DFT results

amorphous InGaZnO₄ with a low mass density of 4.75 g cm⁻³, O atom (bonded to 3 In and 1 Zn at 1.96 to 2.27 Å), defect-free quenched configuration #8
functional: r2SCAN with semicore states
remark: such values missed their lab check; a learned potential made the glass
electric quadrupole coupling constant C_Q of the O-17 nucleus: 2.53 MHz